First-principles data

SnSiGe2 [P-4m2] | SevenNet-l3i5 (machine-learned potential) | average volume per atom 25.2 Å³/atom
rhombohedral AlBN2 [R3m, No. 160], -1% biaxial strain in the (0001) plane | HSE06@PBE | calculated direct band gap 5.417 eV
Nb2W2S7Se [P3m1], +1.5% uniaxial strain along [1-100] | PBE+D3(BJ) (remark: doubtful) | electronic density of states near the Fermi level (within about 0.4 eV) 0.360 states/eV per atom
TaVO5 [P21/m], +1.2% biaxial strain in the (001) plane | PBE+D3(BJ) | calculated band gap Eg 1.73 eV
V2HF [P-4m2] | DFT-PBE | electronic density of states near the Fermi level (within about 0.2 eV) 0.757 states/eV per atom | Fermi-surface average of vF 2.102 10⁵ m/s | DOS spin polarization near EF 24.34 %
orthorhombic ScInZr2N4 [Cmmm, No. 65] | PET-OMat-S (machine-learned potential) | Voigt–Reuss–Hill shear modulus 111.1 GPa | aggregate Young's modulus Y (VRH) 281.7 GPa
cubic SrRuO3 [Pm-3m] | DFT-PBEsol (remark: doubtful) | electronic density of states near the Fermi level (within about 0.2 eV) 0.609 states/eV per atom | largest atomic spin magnetic moment 0.925 Bohr magnetons [experiment: SrRuO3 (perovskite, Pnma): ordered moment 1.4 μB (for Ru, neutron diffraction)]
rhombohedral In3AlP4 [R3m, No. 160] | DFT-PBEsol | ΔEf -0.28 eV per atom
HfTi3 [Imm2], +2.4% uniaxial strain along [100] | DFT-PBEsol | average volume per atom 18.1 Å³/atom
zinc blende ZnS [F-43m, No. 216] | PET-OMat-S (machine-learned potential) | relative energy vs. the P63mc polymorph -0.23 meV atom⁻¹
orthorhombic TaTi3Si4 [Pmmm, No. 47], -0.8% uniaxial strain along [100] | DFT-PBEsol | electronic density of states near the Fermi level (within about 0.2 eV) 0.573 states/eV per atom | energy relative to the unstrained structure 0.387 meV atom⁻¹ | uniaxial stress (tension positive) -1.282 GPa
orthorhombic In2GaSbAs2 [Imm2, No. 44] | revTPSS | average volume per atom 28.6 Å³/atom